Sr in place of Hf at the 180° domain wall on (010) in polar orthorhombic (Pca21) HfO2, with the tetragonal pattern reversed and the polar layers in register, which is locally Pbca, charge -2, defect at (0, 0, 0) of the non-polar parent's cell, one defect per 53 Å² of wall, wall moving with oxygen crossing the cation plane; r2SCAN+rVV10 (remark: not checked against measurements); clean-wall barrier for an equal wall area 0.826 eV
a free-standing (01-11) film of 6 cation layers cut from hexagonal (P-3m1) La2O3, indexed on a 3.9 × 3.9 × 6.1 Å cell, 2×1 cell, with 3 HCl taken up on each face per 55 Å² cell; r2SCAN+rVV10 (remark: not checked against measurements; sensitive to the arrangement of H); mean cation Bader charge QB in cation layer 1 from the higher-vacuum-level side 2.09 e; mean cation Bader charge QB in cation layer 2 from the higher-vacuum-level side 2.09 e; mean cation Bader charge QB in cation layer 3 from the higher-vacuum-level side 2.08 e; mean cation Bader charge QB in cation layer 4 from the higher-vacuum-level side 2.08 e; mean cation Bader charge QB in cation layer 5 from the higher-vacuum-level side 2.09 e; mean cation Bader charge QB in cation layer 6 from the higher-vacuum-level side 2.09 e
methylated a-SiO₂ slab modeling SiOCH, bearing 2.8 Si-CH₃ groups and 1.4 OH groups per nm², reaction O-H* + Hf(OiPr)4 → O-Hf(OiPr)3* + iPrOH (Hf(OiPr)4 = tetraisopropoxohafnium), 1.45 nm² cell; r2SCAN+rVV10 (remark: not checked against measurements; one patch of a glass that a learned potential made; the slab may have a lower form); reaction energy from the separated reactants to the adsorbed products -1.75 eV; reaction energy between isolated reactants and isolated products -0.76 eV; by-product desorption energy 0.99 eV
gas-phase ion-pair formation e⁻ + SiH2(NMe2)2 → SiH(NMe2)2⁺ + H⁻ + e⁻; r2SCAN-D4//ωB97X-D3(BJ) (remark: not checked against measurements); thermochemical threshold at 0 K 8.55 eV
gas-phase reaction SiMe3(NHtBu) → SiMe3 + NHtBu; a collision-limit estimate on ωB97M(2)//PBE0-D3(BJ) (remark: not checked against measurements); upper-limit estimate of log10(k∞ / s⁻¹) at T = 200 °C -27.7; upper-limit estimate of log10(k∞ / s⁻¹) at T = 300 °C -19.4; upper-limit estimate of log10(k∞ / s⁻¹) at T = 400 °C -13.5
aqueous half-reaction [MoF3(OH)(H2O)2] + H⁺ + e⁻ ⇌ [MoF3(H2O)3]; ωB97M-V/C-PCM//B3LYP-D4 with no outer waters (remark: the same calculation in ωB97M-V/SMD missed its lab check); standard reduction potential vs. SHE -0.10 V
4H-SiC (space group P63mc), Mg on Si's site next to a vacancy of Si, 4H polytype, charge +1, spin 3/2, on the quasi-cubic site of Si and the quasi-cubic site of Si, about C1 symmetry, nucleus: C with 3 Si at 1.85 to 1.87 Å and 1 Mg at 2.20 Å, 3.06 Å from the atom with the most spin; r2SCAN on HSE06 geometries (remark: a state with opposed spins is lower; the ground state is unsure); Voronoi atomic spin population ρ 0.506 electrons
Hf in place of one Ru atom 4.2 Å below the Ru(0001) surface; r2SCAN+rVV10 on rescaled rev-vdW-DF2 geometries (remark: the same calculation in rev-vdW-DF2 missed its lab check on pure metals); Hf-for-Ru substitution energy vs. solid hafnium and ruthenium -0.62 eV
zinc-blende SiGe (space group F-43m), interstitial Si, an ordered alloy, charge +2, Td symmetry, atom: the defect's Si, with 4 Si and 6 Ge as neighbours; r2SCAN (remark: further local modes may be missing); largest eigenvalue of the on-site force-constant matrix (all other atoms held fixed) 5.67 eV/Å²; on-site force constant along the intermediate principal axis (all other atoms fixed) 5.63 eV/Å²; on-site force constant along the softest direction (all other atoms fixed) 5.58 eV/Å²
gas-phase reaction Si(CH3)3(NHSi(CH3)3) + SiCl(OSiH3)3 → SiCl(CH3)3 + Si(CH3)3(NHSi(OSiH3)3), second reactant: a molecular model of a chloride; surface modeled: silica; ωB97X-D3(BJ); activation entropy ΔS‡ at 298 K and 1 bar for the singlet pathway from isolated reactants -266.1 J/(mol K); ZPVE term in the enthalpy barrier for the singlet channel with respect to infinitely separated reactants 14.0 kJ mol⁻¹
hexagonal SrPtSb (space group P-6m2), r2SCAN structure; PBEsol (remark: without dispersion, so weakly bound layers or chains may lie too far apart); areal ballistic conductance for transport normal to the (0001) plane 0.268 ×10¹⁵ S/m²; areal ballistic conductance for transport normal to the (10-10) plane 0.495 ×10¹⁵ S/m²; areal ballistic conductance for transport normal to the (11-20) plane 0.516 ×10¹⁵ S/m²; areal ballistic conductance for transport normal to the (10-11) plane 0.449 ×10¹⁵ S/m²
TiO₂ with a rutile-type crystal structure, (101) film at -1% biaxial strain, space group P21/c; LDA (remark: not checked against measurements); E(strained) − E(stress-free) 7.4 meV per formula unit; mean biaxial stress (negative if compressive) -4.1 GPa
gas-phase reaction Mn(hfac)2 → Mn(hfac) + hfac, hfac: hexafluoroacetylacetonato; a collision-limit estimate on PBE0-D3(BJ) (remark: not checked against measurements); upper-limit estimate of log10(k∞ / s⁻¹) at T = 200 °C -29.7; upper-limit estimate of log10(k∞ / s⁻¹) at T = 300 °C -20.8; upper-limit estimate of log10(k∞ / s⁻¹) at T = 400 °C -14.5
a-In–Ga–Zn–O with cation ratio In:Ga:Zn = 1:1:2, O atom (bonded to 4 Zn; 2.18 Å from the defect) at an O vacancy (charge 0; the missing O was bonded to 1 In, 1 Ga and 2 Zn; nearest metals Zn at 1.6 Å, In at 1.9 Å, Zn at 2.3 Å, Ga at 2.5 Å and Zn at 3.2 Å); LAK on r2SCAN geometries (remark: such values missed their lab check; a learned potential made the glass; it may ionize in a larger cell; includes a lasting rearrangement of the glass); nuclear quadrupole coupling constant C_Q of ¹⁷O 1.47 MHz
metal-insulator-metal stack of amorphous HfO₂ and amorphous SiO₂ with TiN(001) electrodes (oxygen excess of 1.7 nm⁻²), O atom (bonded to 3 Hf at 2.01 to 2.36 Å; 2.8 Å from the defect's centre; 4.3 Å into the amorphous HfO2 from the electrode's outer plane) at C on O's site (2.1 Å into the amorphous HfO2 from the electrode's outer plane) in a stack; LAK ΔSCF on r2SCAN geometries (remark: atoms' shifts narrowly missed their lab check; one small model of the interface; includes a wider rearrangement of the stack; the shift's zero is unsure by a few tenths of an eV); shift in the oxygen 1s core-electron binding energy from its mean between 3 and 5.5 Å from the metal in defect-free amorphous HfO₂ -0.30 eV
gas-phase dissociation Si(nPr)F3⁻ → SiF3 + nPr⁻; ωB97M-V//ωB97X-D3(BJ) (remark: not checked against measurements; the ion is at best metastable; a dipole-bound anion wouldn't show in this basis); ΔE of dissociation at 0 K 3.43 eV